First-principles data

Q: What does r²SCAN give for Li2CeYSe4 (P2/m, monoclinic)?
A: The n(Ce 5d) per atom summed over filled states is 1.8, the n(Ce 4f) per atom summed over filled states is 1.2, the normalized first moment of the occupied Ce 4f projected density of states about the VBM is -0.29 eV, the n(Y 4d) per atom summed over filled states is 1.7, the n(Se 4p) per atom summed over filled states is 4.8 and the normalized first moment of the occupied Se 4p projected density of states about the VBM is -3.02 eV.

Task: estimate the r2SCAN+rVV10 result for C3H15Cl3MnNO3P (P21).
Answer: bulk modulus K 21 GPa

Task: estimate the r2SCAN+U+rVV10 result for MnAl(HPO4)2(OH)·6H2O (P-1, triclinic).
Answer: rate of change of the band gap with pressure -5.9 meV/GPa, computed change in band gap per unit volumetric strain 0.25 eV, computed volume deformation potential of the minimum direct band gap 0.25 eV, d ln M/d ln V 0.00 and B 42.5 GPa

Q: What does r²SCAN give for BaMgAg2Au (Imm2)?
A: The n(Ba 5p) per atom summed over filled states is 6.0, the centre of gravity of the occupied Ba 5p states with respect to the Fermi energy is -13.88 eV, the n(Ag 4d) per atom summed over filled states is 9.9, the centre of gravity of the occupied Ag 4d states with respect to the Fermi energy is -4.91 eV, the n(Au 5d) per atom summed over filled states is 9.8 and the centre of gravity of the occupied Au 5d states with respect to the Fermi energy is -4.69 eV.

Q: What does r2SCAN shifted to the HSE06 gap give for CeAc2N3 (Cmc21)?
A: The long-wavelength refractive index is 2.83, the high-frequency dielectric constant is 8.01, the n(589 nm) is 2.03, the birefringence Δn at long wavelengths is 0.011, the birefringence at 589 nm is 0.107 and the direct absorption edge (α = 1 μm⁻¹) is 1.19 eV.

Task: estimate the r2SCAN+rVV10 result for InSnICl2 (P1).
Answer: electron effective mass m* 0.57 m_0

Q: What does r2SCAN+rVV10 give for K2HfTeSe2 (Cmcm)?
A: The unsigned quadrupole coupling constant (QCC) of Hf is 1151 MHz, the position of the highest-frequency peak in the hafnium NQR spectrum is 239 MHz, the V_zz(Te) is -1.60 ×10²¹ V/m², the asymmetry parameter of the electric field gradient at Te is 0.67, the V_zz(Se) is 0.47 ×10²¹ V/m² and the asymmetry parameter of the electric field gradient at Se is 0.13.

Task: estimate the r²SCAN result for Ti4Ni3Rh (R-3m).
Answer: magnetic moment 0.20 μB per atom

Task: estimate the r²SCAN result for TiPTe (Immm) (remark: metallic, and in good metals electrons carry most of the heat).
Answer: bulk-to-shear modulus ratio 1.39, compressional wave velocity 5.11 km/s, shear sound velocity 3.10 km/s, average sound velocity 3.43 km/s, characteristic Debye temperature Θ 374 K and κ_min 0.85 W m-1 K-1

Q: What does r²SCAN give for YFeGe2 (P21/m, monoclinic)?
A: The d ln M/d ln V is 1.89 and the B is 92.4 GPa.

Task: estimate the r2SCAN shifted to the HSE06 gap result for SrZnOS (P212121).
Answer: index of refraction for a-polarized light (589 nm) 2.08, refractive index along the b axis at 589 nm 2.18 and refractive index along the c axis at 589 nm 2.08

Q: What does r2SCAN shifted to the HSE06 gap give for bismuthyl fluoride (Pbcm, orthorhombic)?
A: The long-wavelength refractive index is 2.11, the high-frequency dielectric constant is 4.46, the n(589 nm) is 2.17, the birefringence Δn at long wavelengths is 0.092, the birefringence at 589 nm is 0.101 and the reciprocal dispersive power is 29.
In experiments on BiOF (zavaritskite, P4/nmm), the refractive index is 2.213 (at 589 nm).

Q: What does r2SCAN+rVV10 give for Y2NICl2 (C2/m)?
A: The distance to the convex hull is 41 meV atom⁻¹, the E_coh per atom is 5.16 eV atom⁻¹, the volumetric mass density is 3.95 g/cm^3 and the formation energy per atom including spin-orbit coupling is -2.231 eV atom⁻¹.

Q: What does r²SCAN give for Na2AgUS4 (P2/m, monoclinic)?
A: The average volume per atom is 21.8 Å³ per atom.

Q: What does r²SCAN give for La2Mg4PdAg (Amm2, orthorhombic)?
A: The V_zz(Pd) is 13.8 ×10²¹ V/m², the asymmetry parameter of the electric field gradient at Pd is 0.32, the unsigned quadrupole coupling constant (QCC) of Pd is 220 MHz, the position of the highest-frequency peak in the palladium NQR spectrum is 64.7 MHz, the V_zz(Ag) is 12.3 ×10²¹ V/m² and the asymmetry parameter of the electric field gradient at Ag is 0.33.

Task: estimate the r²SCAN result for TiFeNi2 (P4/mmm, tetragonal).
Answer: plasma frequency ω_p 3.74 eV, rms Fermi velocity ⟨v_F²⟩^(1/2) 3.97 ×10⁵ m/s, ρλ 16.9 ×10⁻¹⁶ Ω m², smallest principal plasma frequency 3.66 eV, maximum Drude plasma frequency 3.89 eV and ρλ along the most favorable axis 16.0 ×10⁻¹⁶ Ω m²